| formula | functional | differential adsorption energy of atomic oxygen at the coverage reached [eV] | average O adsorption energy [eV] |
|---|---|---|---|
| O adsorbed on monolayer Rh on Ir(111) after exposure to 3 L of O$_{2}$ at 600 K | the mean of r2SCAN and BEEF-vdW | -1.97 | -1.98 |